DFT results

otherwise hydrogen-terminated Si(110) surface, band of the Si-H stretch of SiH bonded to Ge and two Si (2 modes per cell) at the reacting site after the step Si2H6(g) → Si2H5* + H* (at two bonded surface atoms (bare Si and bare Ge)), 1.3 nm² surface cell
functional: r2SCAN+rVV10
remark: the product may have lower forms
intensity-weighted band centre (harmonic): 2147 cm⁻¹
ν_anh (Morse estimate): 2068 cm⁻¹
harmonic freq. (deuterated, H → D): 1544 cm⁻¹

hydroxylated (101) face of α-cristobalite SiO2 with 4.9 OH nm⁻² present as single silanols, band of the Si-O stretch of O bonded to Hf and Si (mixed with the Hf-O stretch of O bonded to Hf and Si; one mode per cell) at the reacting site after the step O-HfCl3* + tBuOH → O-HfCl2(OtBu)* + HCl (earlier: HfCl4 binds at O-H and loses Cl as HCl), 1.6 nm² surface cell
functional: DFT (PBEsol)
remark: such values missed their lab check in r2SCAN+rVV10; the product may have lower forms
ν̃_harm: 1016 cm⁻¹

bare In2O3(111) in the bixbyite structure, band of the Hf-Cl stretch of Cl bonded to Hf (the lower in wavenumber of 2 such; one mode per cell) at the reacting site after the step HfCl4 → HfCl3* + Cl*, 1.8 nm² surface cell
functional: rev-vdW-DF2
remark: such values missed their lab check in r2SCAN+rVV10; the product may have lower forms
ν̃_harm: 337 cm⁻¹

CaF2 in Fm-3m, Y on Ca's site next to interstitial H, charge 0, C4v symmetry, local vibrational mode: the highest of 3, mainly a stretch of Y-H
functional: PBEsol at r2SCAN's lattice
ν_harm: 1029 cm⁻¹

diamond (carbon), As_C-C_i associate, charge -1, Cs symmetry, local vibrational mode: the 2nd highest of 5 found about its light atoms
functional: RPBE at r2SCAN's lattice
remark: the defect has a further local mode, which wasn't calculated
ν_harm: 1650 cm⁻¹

zinc-blende ZnS(110) with 1 ML of H2S (one per surface Zn), one-third dissociated into SH and H, band of the S-H stretch of weakly hydrogen-bonded SH2 bonded to Zn (the highest in wavenumber of 3 such; one mode per cell) at the reacting site before the step S-H* + SiMe3(NMe2) → S-SiMe3* + HNMe2, 1.2 nm² surface cell
functional: r2SCAN+rVV10
ν̃_harm: 2445 cm⁻¹
harmonic freq. (deuterated, H → D): 1756 cm⁻¹

hydroxylated m-HfO2(-111) (2.3 terminal OH and 2.3 μ-OH per nm²), band of the bend of OH bonded to Hf and Zr (the higher in wavenumber of 2 such; one mode per cell) at the reacting site after the step O-H* + ZrCl4 → O-ZrCl3* + HCl, 1.3 nm² surface cell
functional: r2SCAN+rVV10
remark: such values missed their lab check in r2SCAN+rVV10; the product may have lower forms
ν̃_harm: 777 cm⁻¹

clean Mo(110) surface, band of the antisymmetric Mo-C stretch of CH2 bonded to three Mo (one mode per cell) at the reacting site after the step Me* → CH2* + H* (earlier: Me is adsorbed alone), 1.1 nm² surface cell
functional: rev-vdW-DF2
remark: such values missed their lab check in r2SCAN+rVV10; the product may have lower forms
ν̃_harm: 365 cm⁻¹

clean Cu(100) surface, band of the Mo-O stretch of O bonded to two Cu and Mo (one mode per cell) at the reacting site after the step MoO2Cl2 → MoO2Cl* + Cl*, 1.0 nm² surface cell
functional: r2SCAN+rVV10
remark: such values missed their lab check in r2SCAN+rVV10; the product may have lower forms
ν̃_harm: 740 cm⁻¹

a-InGaZnO4 with 6.9 surface OH sites per nm², band of the O-H stretch of hydrogen-bonded OH bonded to Ga and In (one mode per cell) at the reacting site before the step O-H* + O-SiMe2(NMe2)* → (O)2SiMe2* + HNMe2 (earlier: SiMe2(NMe2)2 binds at O-H and loses NMe2 as HNMe2), 1.2 nm² surface cell
functional: DFT (PBEsol)
remark: such values missed their lab check in r2SCAN+rVV10; one small patch, and a learned potential made the glass
ν̃_harm: 2142 cm⁻¹

cubic magnesium oxide in Fm-3m, B_Mg-Sc_Mg associate, charge +1, Cs symmetry, local vibrational mode: the highest of 3
functional: HSE06 at r2SCAN's lattice
remark: its lab check passed, but had no case like this
ν_harm: 800 cm⁻¹

ZnTe in F-43m, N on Te's site, charge -1, Td symmetry, local vibrational mode: the 2nd highest of 2, mostly of atoms other than the defect's N
functional: HSE06 at r2SCAN's lattice
harmonic frequency calculated in the 64-atom host supercell with one k-point: 236 cm⁻¹

HZO in Pc, C_O-Mg_Hf associate, polar orthorhombic phase, Hf and Zr in alternate (001) planes, charge -2, at a 3-fold site of O, C1 symmetry, local vibrational mode: the only one, mainly a stretch of O-C
functional: RPBE at r2SCAN's lattice
remark: its lab check passed, but had no case like this
ν_harm: 827 cm⁻¹

O-capped TiN(111), 1 ML O at next-layer N sites, H on one O in three, band of the antisymmetric Si-C stretch of CH3 bonded to Si (mixed with the rock of CH3 bonded to Si; 2 modes per cell) at the reacting site after the step O-H* + SiMe3(NMe2) → O-SiMe3* + HNMe2, 0.9 nm² surface cell
functional: r2SCAN+rVV10
remark: such values missed their lab check in r2SCAN+rVV10; an idealized termination; the product may have lower forms
intensity-weighted band centre (harmonic): 688 cm⁻¹
harmonic freq. (deuterated, H → D): 557 cm⁻¹

wurtzite gallium nitride, Ge_Ga-N_i associate, charge +1, C1 but nearly Cs symmetry, local vibrational mode: the 3rd highest of 4, mostly of atoms other than the defect's N
functional: HSE06 at r2SCAN's lattice
remark: may lie within the host's longitudinal optical band
ν_harm: 769 cm⁻¹

wurtzite zinc oxide in P63mc, N_O-N_O associate, charge -1, Cs symmetry, local vibrational mode: the 3rd highest of 3
functional: RPBE at r2SCAN's lattice
remark: its lab check passed, but had no case like this; may lie within the host's longitudinal optical band
ν_harm: 603 cm⁻¹